a free-standing (100) film of 8 cation layers cut from rock salt (Fm-3m) GaN, 2×2 cell, with 2 H2O taken up on each face per 36 Å² cell by r²SCAN+rVV10 (remark: not checked against measurements; it may have no barrier to the lower form; only metastable) → energy relative to the bulk wurtzite (P63mc) phase and free H2O at 0 K 704.5 meV per cation, energy above the lowest structure found for this film 400 meV per cation